crystal	system	functional	remark	magnitude of the difference between its faces' vacuum levels [eV]
isolated slab with 6 metal-atom layers built from bulk P21/c Hf₀.₅Zr₀.₅O₂ in the (001) orientation	Hf planes alternating with Zr planes, H₂O coverage: 3 per 27 Å² cell on each face	r²SCAN on r²SCAN+rVV10 geometries	not checked against measurements; some molecules are loosely bound and turn easily; sensitive to the arrangement of H	1.15